First-principles data

Compound, Symmetry, Case, Theory, Volume per atom [Å³/atom]
Sr3HfTi2O9, P4/mmm, at 8 GPa, r²SCAN, 12
ZrSi3C2Ge2, R3m, at 5 GPa, GGA-PBEsol, 14